DFT results

| crystal | space group | system | theory | remark | result |
|---|---|---|---|---|---|
| Ir | Fm-3m, No. 225 | substitutional Ta (Ir site) at the 1/2⟨110⟩ dislocation of 60° character, Burgers vector 1/2⟨110⟩, line along ⟨110⟩, glide plane (111), one defect per 8.1 Å of line | PBEsol | the same calculation in r2SCAN missed its lab check in other metals | defect–dislocation interaction energy, with attraction counted as positive 0.56 eV |
| Mo | Im-3m | Ar on Mo's site at the 1/2⟨111⟩ screw dislocation, Burgers vector 1/2⟨111⟩, line along ⟨111⟩, one defect per 8.1 Å of line | PBEsol | the same calculation in r2SCAN missed its lab check in other metals | defect–dislocation interaction energy, with attraction counted as positive 1.23 eV |
| GaN | P6_3mc, No. 186 | In substituting for Ga at a mixed (a+c) threading dislocation, Burgers vector 1/3⟨11-23⟩, line along [0001], glide plane (1-100), lowest core structure found, one defect per 10.4 Å of line | HSE06 on r2SCAN geometries | the same calculation in r2SCAN missed its lab check in Si; may not be converged with the cell's size; the clean core glided as it trapped holes | segregation energy to the dislocation with EF at VBM + 1 eV, sign chosen so that positive means attraction 1.10 eV; segregation energy to the dislocation with EF at VBM + 2.79 eV, sign chosen so that positive means attraction 1.10 eV |
| SiC | P6_3mc, No. 186 | C interstitial at the C-core 90° basal Shockley partial dislocation, 4H polytype, Burgers vector 1/3⟨1-100⟩, line along ⟨11-20⟩, glide plane (0001), core structure: glide set, with the double-period reconstruction, one defect per 12.3 Å of line | r2SCAN | this method missed its lab check in Si | segregation energy to the dislocation with EF at VBM + 0.48 eV, sign chosen so that positive means attraction 4.62 eV; segregation energy to the dislocation with EF at VBM + 2.4 eV, sign chosen so that positive means attraction 5.86 eV |
| Si | Fd-3m, No. 227 | C on an interstitial site at the Shockley partial with a 90° angle between Burgers vector and dislocation line, Burgers vector 1/6⟨112⟩, line along ⟨110⟩, glide plane (111), core structure: glide set, with the double-period reconstruction, one defect per 15.4 Å of line | HSE06 on r2SCAN geometries | the same calculation in r2SCAN missed its lab check | segregation energy to the dislocation with EF at VBM + 0.09 eV, sign chosen so that positive means attraction 1.70 eV; segregation energy to the dislocation with EF at VBM + 0.97 eV, sign chosen so that positive means attraction 1.87 eV |
| GaAs | F-43m, No. 216 | Cu interstitial at the As-core 30° Shockley partial dislocation, Burgers vector 1/6⟨112⟩, line along ⟨110⟩, glide plane (111), core structure: glide set, with its core atoms paired along the line, one defect per 16.0 Å of line | dielectric-dependent r2SCAN hybrid on r2SCAN geometries | the same calculation in r2SCAN missed its lab check in Si; includes the potential of a charged line, which depends on the cell | segregation energy from the bulk (charge state +1) to the dislocation core (charge state -1), Fermi level at mid-gap, sign chosen so that positive means attraction 1.33 eV |
| Co | P6_3/mmc, No. 194 | F interstitial at the 1/3⟨11-20⟩(0001) edge dislocation, Burgers vector 1/3⟨11-20⟩, line along ⟨1-100⟩, glide plane (0001), one defect per 8.7 Å of line | RPBE | the same calculation in r2SCAN missed its lab check in other metals | defect–dislocation interaction energy, with attraction counted as positive 1.30 eV |
| W | Im-3m, No. 229 | Co solute substituting for W at the screw dislocation with Burgers vector 1/2⟨111⟩, Burgers vector 1/2⟨111⟩, line along ⟨111⟩, one defect per 8.2 Å of line | r2SCAN on PBEsol geometries | this method missed its lab check; relaxed with another moment than this method's | defect–dislocation interaction energy, with attraction counted as positive 0.50 eV |
| Rh | Fm-3m, No. 225 | Rh monovacancy at a 1/2⟨110⟩ dislocation whose line makes an angle of 60° with its Burgers vector, Burgers vector 1/2⟨110⟩, line along ⟨110⟩, glide plane (111), one defect per 8.0 Å of line | PBEsol | the same calculation in r2SCAN missed its lab check in other metals | defect–dislocation interaction energy, with attraction counted as positive 0.87 eV |
| Ge | Fd-3m | Ga on Ge's site at the 30° Shockley partial, Burgers vector 1/6⟨112⟩, line along ⟨110⟩, glide plane (111), core structure: glide set, with its core atoms paired along the line, one defect per 16.1 Å of line | HSE06 on r2SCAN geometries | the same calculation in r2SCAN missed its lab check in Si; an electronic state is unsure | segregation energy to the dislocation for charge state -1, sign chosen so that positive means attraction 0.19 eV |
| GaP | F-43m | As on P's site at the Ga core of the Lomer edge dislocation, Burgers vector 1/2⟨110⟩, line along ⟨110⟩, glide plane (001), core structure: 5/7 ring, one defect per 15.4 Å of line | dielectric-dependent r2SCAN hybrid on r2SCAN geometries | the same calculation in r2SCAN missed its lab check in Si; the crystal between the cell's cores is strongly sheared | segregation energy to the dislocation for charge state 0, sign chosen so that positive means attraction 0.40 eV |
| InP | F-43m, No. 216 | substitutional Ge on the P site at the P-core 30° Shockley partial, Burgers vector 1/6⟨112⟩, line along ⟨110⟩, glide plane (111), core structure: glide set, with its core atoms paired along the line, one defect per 16.7 Å of line | r2SCAN | this method missed its lab check in Si; includes the potential of a charged line, which depends on the cell | segregation energy to the dislocation for charge state -1, sign chosen so that positive means attraction 0.63 eV |
| Ru | P6_3/mmc, No. 194 | Ga_Ru at the prismatic ⟨a⟩ edge dislocation, Burgers vector 1/3⟨11-20⟩, line along [0001], glide plane (1-100), one defect per 8.5 Å of line | PBEsol | the same calculation in r2SCAN missed its lab check in other metals | defect–dislocation interaction energy, with attraction counted as positive 1.13 eV |
| Al | Fm-3m, No. 225 | substitutional Mg (Al site) at the 1/2⟨110⟩ dislocation of 60° character, Burgers vector 1/2⟨110⟩, line along ⟨110⟩, glide plane (111), one defect per 8.5 Å of line | r2SCAN on PBEsol geometries | this method missed its lab check | defect–dislocation interaction energy, with attraction counted as positive 0.21 eV |
| Ag | Fm-3m, No. 225 | vacant Ag lattice site at the 1/2⟨110⟩ pure edge dislocation, Burgers vector 1/2⟨110⟩, line along ⟨112⟩, glide plane (111), one defect per 9.9 Å of line | PBEsol | the same calculation in r2SCAN missed its lab check | defect–dislocation interaction energy, with attraction counted as positive 0.27 eV |
| Cu | Fm-3m, No. 225 | substitutional Mo (Cu site) at the 1/2⟨110⟩ dislocation of 60° character, Burgers vector 1/2⟨110⟩, line along ⟨110⟩, glide plane (111), one defect per 7.6 Å of line | RPBE on PBEsol geometries | the same calculation in r2SCAN missed its lab check | defect–dislocation interaction energy, with attraction counted as positive 0.10 eV |